crystal	case	theory	remark	segregation energy from a substitutional site in bulk NiSi (negative if bound) (most stable site) [eV]
S substituting for Si at the (011) twin boundary in MnP-type NiSi	one solute atom per 0.66 nm²	DFT (PBEsol)	not checked against measurements	-0.19